Computed values

| crystal | space group | system | functional | σ (uniaxial, tension positive) [GPa] |
|---|---|---|---|---|
| monoclinic Cd2Cs2Po2S | #12 | +1% strain applied along the [001] axis | DFT-LDA | 0.140 |